Computed values

The band of the symmetric Si-C stretch of CH3 bonded to Si (one mode per cell) at the reacting site after the step SiMe3(NMe2) → SiMe3* + NMe2* on bare Ge(100), with buckled dimers (p(2×2)) (1.3 nm² cell) was studied in rev-vdW-DF2 (remark: the product may have lower forms), where its harmonic wavenumber equals 599 1/cm.
Within r²SCAN-D4//ωB97X-D3(BJ), the gas-phase dissociation YCl2(NMe2) → YCl2 + NMe2 (remark: not checked against measurements) is found to have a BDE(0 K) of 3.61 eV.
Within r²SCAN+rVV10, the reaction As-As + HF → As-F + H-As of one molecule with one As-As bond in As2Se3 with an amorphous structure (at one 2.51 Å bond picked as typical, with the attacked As bonded to 2 Se and 1 As, and the leaving As to 2 Se and 1 As at angles of 94° and 101° to the bond, with the molecule beside it, before it reacts) (remark: a learned potential made the glass) is found to have a net Bader charge of the arsenic atom under attack of 0.31 e, a net Bader charge on the departing As of 0.44 e, a Bader charge on the F atom of the molecule of -0.80 e and a Bader charge of the transferred hydrogen of 0.68 e.
Within r²SCAN+rVV10, a shorted capacitor of wurtzite AlN (0001) between Cr(111) electrodes (8 cation planes thick, bcc Cr strained to fit the film, abrupt single-domain model, planes counted from the interface that the polarization points away from) (remark: not checked against measurements; an electrode reconstructed) is found to have an out-of-plane polar offset Δz(cation–anion) at cation plane 7 of 0.59 Å and an out-of-plane polar offset Δz(cation–anion) at cation plane 8 of 0.64 Å.
the reactant complex of the gas-phase oxidative addition Ru(CH3)Cp(CO) + HBr → RuH(CH3)CpBr(CO) (singlet state) was studied in PW6B95-D3(BJ)//ωB97X-D3(BJ) (remark: not checked against measurements), where its enthalpy relative to the separated reactants at 298 K equals -53.4 kJ/mol.
Interstitial Co in HfZrO4 (P-1) (an ordered alloy) was studied in r2SCAN, where its nearest-neighbour Co–O distance, charge state +4 equals 1.77 Å, its nearest-neighbour Co–O distance, charge state +3 equals 1.83 Å, its nearest-neighbour Co–O distance, charge state +2 equals 1.88 Å, its nearest-neighbour Co–O distance, charge state 0 equals 1.91 Å and its nearest-neighbour Co–O distance, charge state -1 equals 1.89 Å.
a freestanding (-111)-oriented monoclinic Hf0.5Zr0.5O2 (P21/c) thin film with a thickness of 6 cation layers (Hf and Zr in alternate planes, with 2 H2O taken up on each face, doped with 1 Ti for Hf per 44 Å² cell, dopants in the second cation layer at the face with the higher vacuum level before doping) was studied in r²SCAN+rVV10 (remark: not checked against measurements; sensitive to the arrangement of H), where its average change in bond vectors upon doping, cation layer 1 counted from the side whose vacuum level is higher before doping equals 0.04 Å, its average change in bond vectors upon doping, cation layer 2 counted from the side whose vacuum level is higher before doping equals 0.08 Å, its average change in bond vectors upon doping, cation layer 3 counted from the side whose vacuum level is higher before doping equals 0.03 Å, its average change in bond vectors upon doping, cation layer 4 counted from the side whose vacuum level is higher before doping equals 0.01 Å, its average change in bond vectors upon doping, cation layer 5 counted from the side whose vacuum level is higher before doping equals 0.00 Å and its average change in bond vectors upon doping, cation layer 6 counted from the side whose vacuum level is higher before doping equals 0.01 Å.
Within HSE06, Ge-site Bi (Bi_Ge) in rutile germanium(IV) oxide is found to have a nearest-neighbour Bi–O distance, charge state +1 of 2.02 Å, an off-center distance of the Bi dopant, charge state +1 of 0.00 Å, a nearest-neighbour Bi–O distance, charge state 0 of 2.10 Å, an off-center distance of the Bi dopant, charge state 0 of 0.00 Å, a nearest-neighbour Bi–O distance, charge state -1 of 2.16 Å and an off-center distance of the Bi dopant, charge state -1 of 0.16 Å.
Within PBEsol ΔSCF on r²SCAN+rVV10 geometries, a surface Hf atom (bonded to H and 6 O; 0.9 Å below the adsorbate-free surface's top heavy atom) beside intact adsorbed SiH(NMe2)3 on pristine (-111) facet of m-HfO2 (surface concentration Γ = 0.76 nm⁻²) (remark: its lab check passed, but had no case like this; less sure for a transition metal in a compound) is found to have a Hf 4f7/2 core-level shift with respect to the substrate line of -0.32 eV.
Within HSE06, La on Al's site in alpha-Al2O3 (R-3c) (in its lowest form at each charge) (remark: the supercell may bias an open shell's anisotropy; not checked against measurements) is found to have a P_min (q = +1, EF at VBM), lowest principal value of the elastic dipole tensor Pij (P > 0 for expansion) of 27.5 eV, a middle eigenvalue of the elastic dipole tensor, charge state +1, EF at the valence band maximum (positive for lattice expansion) of 28.6 eV and a maximum principal elastic dipole, charge +1, EF − E_VBM = 0 (positive for expansion) of 33.7 eV.
Within r²SCAN ΔSCF on r²SCAN+rVV10 geometries, a C atom (in C2H3O2; bonded to 2 O and C) of reacted acetic acid (split into C2H3O2 (on Al) and H (on O)) on (3OH + H2O)/AlN(0001) with one adsorbate on each top-layer Al (surface concentration Γ = 1.00 nm⁻²) (remark: not checked against measurements; the slab has an unscreened polarization field; the surface is metastable, as it has a lower form; other products may be lower) is found to have a C 1s BE shift due to initial-state effects (ref. C bound to 2 O and C in AcOH vapour) of 0.46 eV.
The reaction F* + H* → HF(g) (recombinative desorption) at an adatom and the nearest rest atom (Ge-F and Sn-H) on Ge(111)-2×2 with adatoms, otherwise clean (1.66 nm² surface cell) was studied in r²SCAN+rVV10, where its TS distance between the F and H atoms that become bonded equals 1.28 Å, its R(Sn-H) in the transition-state geometry, bond broken equals 1.91 Å, its R(Ge-F) in the transition-state geometry, bond broken equals 2.02 Å and its minimum possible magnitude of the imaginary frequency at the saddle point equals 930 1/cm.
Within HSE06, the Pt-In pair (Pt_Si–In_Si) in diamond cubic elemental silicon (Fd-3m) (charge 0, spin 1/2, about Cs symmetry, nucleus: Si with 4 Si at 2.34 to 2.36 Å, 6.13 Å from the atom with the most spin, mean of 2 alike) is found to have an atomic spin population (Voronoi partitioning) of 0.037 electrons, a Ns↑ − Ns↓ in the atom's PAW sphere of 0.003 electrons, a local p-channel spin population (PAW-sphere projection) of 0.014 electrons and a d-orbital spin population in the atom's PAW sphere of 0.002 electrons.
An O atom (bonded to 3 Ga; 2.82 Å from the defect) at an O vacancy holding one H (charge +1; as H on metal; the missing O was bonded to 2 Ga and 1 Zn; nearest metals Ga at 1.7 Å, Zn at 2.0 Å, Ga at 2.5 Å, Zn at 2.9 Å and Ga at 3.1 Å) in non-crystalline Ga-Zn oxide of metal composition Ga:Zn = 2:1 was studied in HSE06 on r²SCAN geometries (remark: such values missed their lab check; a learned potential made the glass; includes a lasting rearrangement of the glass), where its electric quadrupole coupling constant C_Q of the O-17 nucleus equals 5.43 MHz.
Within CCSD(T)//ωB97X-D3(BJ), the gas-phase dissociative ionization e⁻ + GeMe3(NCO) → GeMe3 + NCO⁺ + 2 e⁻ (remark: not checked against measurements) is found to have a reaction threshold energy from thermochemistry at 0 K of 16.30 eV.
the reaction HI* + O* → OH* + I* on Si-terminated ZrSi2(021) (axes c < a < b) was studied in rev-vdW-DF2 (remark: this method missed its lab check), where its reaction barrier referenced to the separately adsorbed reactants equals 0.25 eV.